Task: estimate the DFT-PBEsol result for Ba3Hf2PbO9 in P-3m1.
Answer: bulk modulus 152 GPa

Task: estimate the DFT-PBEsol result for Ta$_5$Ru$_3$ in Cmmm.
Answer: bulk modulus 260 GPa

Task: estimate the DFT-PBEsol result for MgLaSn$_2$ in P4/mmm.
Answer: bulk modulus 58 GPa

Q: What does DFT-HSE06 give for MnPt$_4$ in I4/m (remark: not the ground state)?
A: The bulk modulus is 221 GPa.

Q: What does MACE-MPA-0 (machine-learned potential) give for Al$_2$In$_3$NAs$_4$ in Cm?
A: The bulk modulus is 68 GPa.

Q: What does PET-OMAD-S (machine-learned potential) give for Cd$_6$Ga$_2$N in Fm-3m?
A: The bulk modulus is 67 GPa.

Task: estimate the DFT-PBEsol result for AlSc$_2$Ga$_2$N$_5$ in R-3m.
Answer: bulk modulus 225 GPa

Task: estimate the PET-MAD-S 1.6 (machine-learned potential) result for Ti$_2$MoGa$_2$ in C2/m.
Answer: bulk modulus 127 GPa

Task: estimate the PET-OMAD-S (machine-learned potential) result for Re9C2N in P-62m.
Answer: bulk modulus 386 GPa

Q: What does rVV10 give for ordered TiS$_{1.5}$Te$_{0.5}$ in P3m1?
A: The bulk modulus is 39 GPa.

Q: What does HSEsol+SOC give for Fr$_2$ZnF$_4$ in I4/mmm?
A: The bulk modulus is 31 GPa.

Task: estimate the DFT-PBEsol result for EuCuCoP$_2$ in I-4m2.
Answer: bulk modulus 124 GPa

Q: What does DFT-HSE06 give for Co$_2$Cd$_2$Ge in P-3m1?
A: The bulk modulus is 111 GPa.

Q: What does MACE-MPA-0 (machine-learned potential) give for Ca$_2$Co$_3$Pt in R-3m?
A: The bulk modulus is 93 GPa.

Task: estimate the PET-OMAD-S+D3(BJ) (machine-learned potential) result for InGa$_7$Se$_6$S$_2$ in P3m1.
Answer: bulk modulus 40 GPa

Task: estimate the DFT-PBEsol result for CaHe$_2$HfF$_6$ in Fm-3m.
Answer: bulk modulus 60 GPa

Task: estimate the PET-OMat-S (machine-learned potential) result for MgNiP in P4/nmm.
Answer: bulk modulus 106 GPa

Task: estimate the PET-OMat-S (machine-learned potential) result for KSrSCl in R3m.
Answer: bulk modulus 24 GPa

Q: What does PET-MAD-S 1.6 (machine-learned potential) give for Ti$_3$MoSi$_2$ in P4/mmm?
A: The bulk modulus is 144 GPa.

Q: What does DFT-PBEsol give for K2CdSnCl6 in R-3?
A: The bulk modulus is 28 GPa.

Task: estimate the PET-OMAD-S (machine-learned potential) result for Rb3KI8 in Cm.
Answer: bulk modulus 8 GPa

Q: What does PET-OMat-S (machine-learned potential) give for K$_2$AcSbS$_4$ in P2/m?
A: The bulk modulus is 36 GPa.

Q: What does HSEsol give for BaAlSiN$_3$ in P2$_1$?
A: The bulk modulus is 173 GPa.

Task: estimate the DFT-PBEsol result for GeSi8C in R3m.
Answer: bulk modulus 96 GPa